Computed values

- YSc<sub>5</sub>N<sub>6</sub> (C2/m), Cr<sub>Sc</sub> defect, Wyckoff position 4h (0, 0.17, 0.5): r²SCAN with HSE06 band edges transition level above valence band (+3/+2) 0.08 eV, transition level above valence band (+2/+1) 0.14 eV, transition level above valence band (+1/0) 0.16 eV